a (0001) slab in vacuum with 6 cation layers cleaved from bulk wurtzite ZnO (space group P6_3mc) (OH⁻/H⁺ adsorbed on the positive/negative polar surface, 2 of each per 2×2 supercell of area 36 Å²) was studied in LDA on r2SCAN+rVV10 geometries (remark: not checked against measurements; the bare film is only metastable), where its adsorption energy ΔE_ads of H2O on the bare slab, normalized per pair of surface charges added (negative if stabilizing) equals -2.645 eV.

Solute Cr atoms in Hf (hafnium metal) (space group P63/mmc) was studied in RPBE on r2SCAN geometries (remark: the same calculation in r2SCAN missed its lab check on differences between solutes), where its equilibrium vacancy-mechanism diffusion activation energy Q, measured from its lowest-energy site equals 3.01 eV.